DFT results

MnCo2Sn3 (#65), (100) plane strained biaxially by -1% by PBEsol => volume 16.9 Å³ per atom
Cu2SnS3 (#9), +0.5% axial strain in the [001] direction by PBEsol => elastic strain energy 0.121 meV atom⁻¹, applied uniaxial stress (σ > 0 for tension) 0.397 GPa
MgCu4In (#216) by r2SCAN (remark: without LO-TO splitting) => ω_max(Γ) 307 1/cm
YAsS2 (Cm) by PBEsol => lowest zone-center optical phonon frequency (negative if imaginary) 59.66 1/cm
C6Br4O6Ru2 (#12), at 0.5 GPa by HSE06+D3(BJ) (remark: without LO-TO splitting) => ω_max(Γ) 2241 1/cm
CdCo3Al2 (#123) by LDA => enthalpy of formation -0.28 eV atom⁻¹
Na2LiSb (#216) by PBEsol => volume 22.8 Å³ per atom
MnGaSi (I4/mmm) by SevenNet-0 (machine-learned potential) => elastic stiffness constant C44 49.14 GPa, polycrystalline Poisson's ratio ν (Hill average) 0.365, vL (polycrystal) 6.086 km/s, transverse acoustic velocity vT in polycrystalline form 2.804 km/s, elastic Debye temperature θD 394.0 K